Relaxed structures from a DFT study of N on O's site near the interface of amorphous HfO2 on amorphous InGa3Zn2O8

They can include metastable forms and reference structures, such as a clean host or a free molecule. Learned potentials proposed many of the starting structures, and made any amorphous part.

A periodic cell (Ga60Hf80In20NO319Zn40, charge +1), relaxed in HSE06:
520
Lattice="11 11 0 -11 11 0 0 0 25.96" pbc="T T T"
O 6.255 8.383 0.039
Ga 0.835 4.809 0.221
Ga 0.868 15.886 0.157
O 0.611 1.313 0.405
O 0.619 12.337 0.379
Ga 1.787 9.311 0.576
Ga -9.18 9.361 0.564
O -6.685 10.976 0.646
O 4.494 5.735 0.748
O 4.262 10.977 0.672
O 4.5 16.735 0.705
O 0.558 7.974 0.816
O 0.563 19.035 0.758
O 3.435 8.447 0.923
O -7.539 8.455 0.904
O -0.732 16.862 0.913
O -0.755 5.803 0.978
Zn -6.258 12.878 1.002
Zn 4.744 12.888 0.983
In -1.297 2.416 1.107
In -1.263 13.444 1.106
O 7.694 9.94 1.336
O -3.319 9.964 1.317
O 1.814 5.481 1.692
O -3.827 5.844 1.7
Zn 7.261 11.838 1.724
Zn -3.731 11.853 1.715
O 1.821 16.509 1.659
O -3.821 16.871 1.731
Zn -3.929 7.951 1.788
Zn 7.076 7.965 1.81
In 9.767 9.822 1.849
In -1.25 9.82 1.854
O -10.001 10.345 1.944
O 0.999 10.344 1.933
Ga -6.498 9.775 2.088
Ga 4.488 9.768 2.101
Ga -9.623 12.286 2.149
Ga 1.386 12.281 2.131
O -4.8 13.619 2.149
O 6.2 13.607 2.139
Zn -5.305 15.579 2.098
Zn 5.703 15.568 2.093
O -7.869 13.014 2.186
O 3.134 13.024 2.174
Ga 0.491 17.777 2.238
Ga 0.5 6.746 2.288
O -1.978 7.786 2.338
O 0.564 3.019 2.401
O 0.573 14.013 2.396
In 3.452 17.768 2.442
O -1.942 18.792 2.35
Ga -2.12 5.586 2.539
In 3.447 6.764 2.464
O -1.671 11.867 2.478
O 9.312 11.855 2.487
O -2.119 14.729 2.541
Ga -2.104 16.611 2.546
O -2.134 3.704 2.551
Zn 2.615 3.831 2.709
Zn 2.609 14.843 2.685
O -5.783 8.074 2.852
O 5.207 8.081 2.864
O -5.241 11.05 2.999
O 5.759 11.051 3.005
O 1.694 18.853 3.124
O 1.696 7.844 3.162
O 4.214 4.917 3.377
O -7.682 10.166 3.446
O 4.218 15.911 3.352
O 3.314 10.172 3.457
O -0.402 16.776 3.525
O -0.429 5.78 3.569
Zn -3.459 13.875 3.622
Zn 7.531 13.859 3.635
Ga -9.51 9.653 3.726
Ga 1.486 9.659 3.723
Zn -6.968 12 3.708
Zn 4.026 12.012 3.699
Ga 0.152 4.059 3.9
Ga 0.17 15.064 3.888
O -0.723 9.646 3.986
O -0.717 20.657 3.996
O -9.84 11.755 4.076
O 1.161 11.756 4.061
O -2.84 6.046 4.291
O -2.798 17.069 4.302
In -1.96 7.946 4.487
Ga -4.263 10.65 4.481
Ga 6.736 10.669 4.495
In -0.92 11.806 4.499
In 10.08 11.795 4.525
In -1.96 18.979 4.499
O 1.885 4.275 4.566
O 1.902 15.265 4.561
Ga -5.557 7.87 4.698
Ga 5.434 7.897 4.71
O -3.911 8.884 4.677
O 7.088 8.901 4.672
O 3.476 6.922 4.877
O -2.985 11.976 4.933
O 3.467 17.895 4.854
O -0.788 2.962 5.034
O 8.028 11.963 4.972
O -0.752 13.975 5.044
O -4.401 14.604 5.081
O 6.583 14.562 5.099
Ga 3.439 5.076 5.153
Ga 3.468 16.05 5.15
O 3.686 12.946 5.286
O -7.313 12.958 5.278
Ga -3.791 5.182 5.566
O 1.615 9.342 5.576
Ga -3.781 16.221 5.555
O 1.606 20.306 5.576
O -5.114 6.43 5.709
O 5.918 6.48 5.725
O -5.122 11.24 5.994
O 5.89 11.251 6.015
In -9.099 12.261 6.019
In 1.897 12.252 6.015
Ga 2.757 8.058 6.109
Ga 2.755 19.024 6.094
Zn -5.94 13.936 6.15
Zn 5.073 13.877 6.197
O -6.437 8.7 6.308
O 4.566 8.725 6.326
O -1.259 7.896 6.433
O -0.197 11.338 6.529
O -1.275 18.919 6.452
O -0.191 0.345 6.575
Zn 0.01 9.327 6.662
Zn 0.014 20.339 6.689
Ga -0.585 3.395 6.802
O 4.084 4.573 6.806
Ga -3.533 12.122 6.756
Ga 7.491 12.1 6.807
Ga -0.547 14.41 6.812
O 4.073 15.519 6.825
Ga -6.28 10.378 7.1
Ga 4.736 10.398 7.127
O 1.048 2.68 7.273
O -0.471 5.149 7.261
O -3.055 5.162 7.28
O 1.038 13.622 7.34
O -0.458 16.149 7.329
O -3.046 16.222 7.272
Zn -5.323 7.257 7.394
Zn 5.661 7.286 7.41
O -7.98 11.031 7.39
O 3.029 11.039 7.398
O -4.66 13.359 7.541
O -1.896 2.308 7.623
Ga -1.874 6.6 7.593
O -1.912 13.339 7.574
O 6.344 13.316 7.608
Ga -1.855 17.632 7.619
O 2.018 7.473 7.679
O 2.05 18.42 7.67
O -2.677 10.782 7.782
O 8.333 10.76 7.847
Zn 0.907 5.922 8.24
O -3.562 7.643 8.176
Ga -1.056 11.653 8.183
O 7.397 7.664 8.277
Ga 9.962 11.613 8.275
Zn 0.928 16.92 8.303
O 0.399 9.873 8.642
O -5.201 10.351 8.578
O 5.782 10.387 8.622
In -3.299 3.597 8.732
Ga 4.189 4.737 8.737
In -3.3 14.651 8.675
O 0.378 20.867 8.667
Ga -3.503 9.398 8.809
Ga 4.216 15.681 8.751
O -6.432 6.681 8.861
O 4.532 6.703 8.867
Ga 7.46 9.431 8.913
Ga -8.82 10.414 8.924
Ga 2.19 10.399 8.909
Zn 1.674 2.71 9.006
Zn 1.766 13.714 9.049
O -7.276 13.946 9.048
Zn -5.49 12.587 9.104
O -0.805 6.906 9.187
Zn 5.554 12.497 9.206
O 3.765 13.898 9.167
O -0.804 17.957 9.211
Ga 2.826 7.434 9.41
Ga 2.885 18.425 9.379
O -7.539 9.226 9.518
O 6.003 15.641 9.548
O -4.999 15.67 9.536
O 2.339 5.535 9.559
O 3.442 9.213 9.553
O 2.396 16.483 9.592
Ga -0.266 8.72 9.976
O 1.969 11.832 10.002
O -9.106 11.852 9.979
O -1.065 12.03 10.009
In 6.342 6.674 10.146
O -2.022 9.339 10.104
O 9.946 11.989 10.115
O -3.816 13.113 10.084
Ga -0.257 19.785 10.077
In -4.66 6.633 10.17
O 8.935 9.34 10.211
O 7.225 13.029 10.166
O -4.524 8.816 10.417
O -2.14 4.168 10.484
O 6.416 8.861 10.531
Ga -6.053 9.934 10.499
O -2.174 15.23 10.47
O 1.404 18.87 10.521
O 1.325 7.894 10.58
O -6.191 11.75 10.622
Ga -1.464 16.933 10.647
O 1.071 3.26 10.721
Ga -1.452 5.882 10.662
Ga 4.839 9.885 10.671
O 4.867 11.7 10.784
O 1.038 14.241 10.754
Ga -2.655 12.004 10.959
In -7.633 13.145 11.015
Ga 8.354 11.878 11.081
O -2.852 6.879 11.159
Zn 0.489 11.555 11.165
In 3.389 13.019 11.172
O -2.868 17.884 11.225
Zn -10.469 11.506 11.335
Ga 1.804 4.902 11.387
Ga 1.829 15.86 11.401
O 3.51 4.155 11.588
Ga -3.034 8.839 11.643
Zn -3.794 14.514 11.585
O -0.036 5.429 11.698
Zn 7.321 14.433 11.665
O 3.491 15.018 11.747
O -0.044 16.467 11.685
O -5.912 6.666 11.837
O 5.156 6.702 11.835
Ga 7.915 8.779 11.763
O 0.12 9.691 11.839
O 0.194 20.655 11.824
In -0.645 3.131 12.085
O -3.302 10.755 12.13
In -0.711 14.261 12.093
O -6.318 9.485 12.257
O 7.698 10.643 12.297
O 4.385 9.386 12.363
Ga 1.378 19.16 12.379
Ga 4.739 5.103 12.478
Ga 1.129 8.127 12.478
O -2.565 13.166 12.47
Ga 4.74 16.053 12.511
O 8.443 13.045 12.566
O 2.082 6.447 12.814
O -8.009 12.204 12.759
O 2.157 17.386 12.779
O 0.073 12.391 12.89
O 0.222 1.432 12.991
O 2.886 12.082 12.956
O -4.979 14.904 12.982
O 6.212 15.099 13.004
Zn -5.302 8.084 13.092
Zn 5.577 8.115 13.17
O 1.324 3.9 13.306
O -3.397 8.306 13.338
Zn -7.431 10.464 13.316
O 1.189 14.901 13.327
O -0.409 7.509 13.425
O -0.179 18.694 13.374
O 7.499 8.16 13.457
Zn -0.551 10.469 13.46
Zn 3.405 10.294 13.648
O -1.299 4.226 13.788
O -1.38 15.454 13.835
Hf 0.174 16.771 13.811
Zn -0.621 20.532 13.814
Hf 0.208 5.597 13.856
O -8.556 8.746 13.885
Hf -3.528 11.85 13.986
Hf 1.855 2.151 14.052
O 2.067 8.709 14.073
Hf 1.669 13.167 14.062
Hf 7.563 11.752 14.166
O 4.305 5.418 14.276
O 4.25 16.228 14.35
Zn -2.031 7.605 14.519
Hf 3.158 17.92 14.635
Hf 3.093 6.97 14.679
O -2.065 10.751 14.655
Zn -2.912 17.837 14.679
O 9.005 10.551 14.767
O -5.18 12.906 14.815
O 5.872 13.038 14.779
O -6.029 7.824 14.882
O 4.797 8.04 14.956
O -7.781 11.234 15.127
Hf -5.68 14.858 15.064
Hf 5.672 15.003 15.074
O -4.704 10.5 15.2
O 0.391 10.667 15.154
O 6.115 10.618 15.31
O -2.452 13.183 15.273
O 1.575 16.767 15.298
O 0.504 21.224 15.285
O 1.61 5.723 15.356
O 8.753 13.02 15.362
O -7.71 14.094 15.355
O -3.886 16.032 15.428
O 3.146 13.587 15.499
O -3.708 4.989 15.647
O -0.955 5.954 15.62
O 3.257 10.663 15.556
N -1.123 17.274 15.576
O 0.873 1.848 15.803
Hf -1.85 4.053 15.776
O 0.575 13.075 15.758
Hf -2.078 15.135 15.761
Hf -8.762 9.738 16.038
Hf 10.192 11.644 16.09
Hf -1.056 11.866 16.074
Hf 4.638 12.009 16.105
O -2.961 7.96 16.153
Hf 1.541 9.445 16.166
Hf -6.077 11.655 16.215
Hf -4.837 8.709 16.295
O 7.499 7.584 16.403
O -0.797 18.44 16.433
Hf 5.912 8.879 16.485
O 2.632 18.734 16.532
O 2.597 7.669 16.615
O -0.085 8.155 16.8
O -0.006 3.994 16.908
O -0.142 15.088 16.932
Hf 2.002 3.157 17.047
O -6.503 9.724 17.012
Hf 0.583 17.007 17.049
Hf 0.623 6.259 17.07
O 5.385 14.911 17.083
O -5.549 14.983 17.067
Hf 1.844 13.909 17.169
O 9.932 10.168 17.527
O -1.186 10.433 17.524
O -5.482 7.107 17.552
O 5.209 7.182 17.605
O -2.508 4.118 17.708
O -4.907 12.138 17.745
O 5.909 12.17 17.651
O -7.377 12.929 17.736
O -2.647 15.387 17.663
Hf -4.317 16.707 17.741
Hf -4.099 5.458 17.833
O -8.917 10.452 17.811
O -1.484 12.909 17.84
Hf -2.156 19.394 17.794
O -1.213 1.638 17.882
Hf -1.985 8.524 17.854
O 7.284 9.639 17.915
O 2.046 10.071 17.932
O 3.455 12.827 17.902
O 2.16 4.942 18.002
O 4.762 9.735 17.98
O 2.073 15.785 17.968
O -3.842 9.534 18.084
Hf -7.273 7.819 18.403
Hf 3.526 8.078 18.491
O 1.257 2.162 18.641
O 0.992 12.707 18.558
O -2.775 6.748 18.67
Hf 5.248 13.784 18.843
Hf -5.69 13.856 18.819
O -2.947 17.816 18.846
Hf -0.808 3.509 18.852
O -0.264 5.667 18.858
Hf -1.028 14.671 18.868
O -0.312 16.736 18.91
O 1.554 7.509 19.027
O 1.657 18.527 18.996
Hf -0.878 11.499 19.214
Hf -8.392 11.777 19.227
Hf 6.298 10.899 19.265
Hf 9.979 11.211 19.288
Hf -4.469 11.02 19.439
Hf 2.628 11.441 19.353
O -5.037 15.82 19.408
O 6.146 15.63 19.478
O -0.97 19.378 19.509
O -0.927 8.378 19.6
O 3.775 17.177 19.568
O 3.733 6.496 19.775
O -7.11 9.153 19.84
O 6.875 13.007 19.827
Hf 1.723 5.623 19.947
O -4.059 13.12 19.881
Hf 1.712 16.599 19.933
O -10.182 10.713 20.037
O -6.385 11.943 19.963
O 4.568 11.901 20.025
O 8.24 10.711 20.116
O -2.094 4.375 20.218
O 3.151 9.424 20.154
O -2.537 10.798 20.16
O 0.726 10.774 20.207
O -2.227 15.497 20.223
O 0.69 14.874 20.284
O -1.072 1.931 20.42
O 0.656 3.934 20.424
Hf -1.553 6.38 20.422
O -1.174 13.112 20.449
O -6.837 14.407 20.423
O 4.164 14.396 20.459
Hf -1.637 17.446 20.466
Hf 0.793 19.725 20.499
Hf 0.889 8.754 20.583
O 6.051 9.702 20.985
O -4.716 9.857 21.131
O 2.311 12.607 21.136
Hf 4.688 5.306 21.181
O -8.688 12.604 21.178
Hf 4.692 16.257 21.22
O 0.361 6.74 21.283
O -2.915 7.633 21.317
Hf 7.566 14.26 21.253
O 0.344 17.767 21.276
Hf -3.388 14.272 21.379
O -2.947 18.681 21.401
Hf 0.514 2.302 21.575
Hf 0.512 13.286 21.552
O 2.618 16.614 21.739
O 2.602 5.522 21.778
Hf -6.532 9.039 21.789
O -5.696 7.153 21.943
Hf 4.281 8.992 21.916
Hf -2.766 9.568 21.867
Hf 7.978 9.612 21.851
O 2.296 19.472 21.948
O -0.795 20.542 21.859
O -4.407 4.865 22.001
O -0.64 9.432 22.005
Hf -6.821 12.995 22.019
Hf 4.162 12.97 22.029
O -4.415 15.898 21.988
O 5.252 7.15 22.062
O 2.236 8.366 22.186
O -1.907 5.619 22.42
O -1.946 16.62 22.442
O -6.812 10.95 22.492
O 4.149 10.925 22.543
O -4.797 13.15 22.539
O 6.171 13.112 22.507
O -2.352 2.803 22.919
Hf -3.748 6.631 22.925
O -6.785 14.951 22.911
O 4.184 14.963 22.904
O -2.308 13.788 23.001
Hf -3.819 17.648 22.977
Hf 1.592 6.684 23.105
O 0.433 14.475 23.132
Hf 1.661 17.839 23.052
O 0.43 3.452 23.191
O 0.397 0.92 23.262
O 0.429 11.931 23.25
O -3.689 8.639 23.522
O 7.144 8.682 23.539
O -2.249 10.702 23.543
O 8.605 10.748 23.492
Hf -0.415 21.167 23.708
Hf -0.253 10.12 23.832
Hf -1.395 4.358 23.903
Hf -1.37 15.394 23.912
O 0.305 19.244 23.887
O 0.31 8.141 24.01
O -6.701 8.898 23.98
O 4.224 8.901 24.047
O -7.844 12.695 24.026
O 3.134 12.691 24.044
O -5.213 5.959 24.448
O 3.092 6.328 24.419
Hf -3.925 13.194 24.445
Hf 7.069 13.165 24.389
O 3.101 17.386 24.38
O 0.284 5.744 24.546
O 5.785 5.942 24.501
Hf -7.069 10.833 24.533
O 0.322 16.82 24.465
Hf 3.887 10.84 24.579
Hf 1.257 2.158 24.697
O -2.484 6.434 24.694
O -4.903 11.28 24.666
O 6.024 11.281 24.685
Hf 1.243 13.203 24.671
O -2.5 17.537 24.706
Hf 4.114 4.461 24.793
Hf 4.132 15.492 24.795
O 1.861 10.246 24.967
O -9.039 10.288 24.971
O -3.005 3.86 25.084
O -2.993 14.928 25.083
Hf -3.478 9.94 25.157
Hf 7.459 9.948 25.184
Hf -6.354 7.462 25.349
Hf -0.829 7.315 25.434
Hf 4.613 7.432 25.384
O -5.605 13.989 25.418
O 5.387 13.99 25.387
Hf -0.799 18.374 25.36
O 2.308 3.797 25.495
O -0.329 14.52 25.547
O 2.317 14.842 25.455
O -1.42 20.401 25.488
O -0.361 3.463 25.558
O -1.371 9.379 25.571
Zn -3.814 5.446 25.801
Zn -3.785 16.494 25.835
O 8.164 12.23 25.883
O -2.795 12.293 25.906
O -4.686 8.36 25.954
